Formula	Symmetry	Theory	Mean Bader basin volume (Mg) [Å³]	Mean Bader basin volume (Rh) [Å³]	Mean Bader basin volume (Pt) [Å³]
Mg$_{8}$PtRh$_{2}$	C2/m	r2SCAN	6.7	44.9	48.4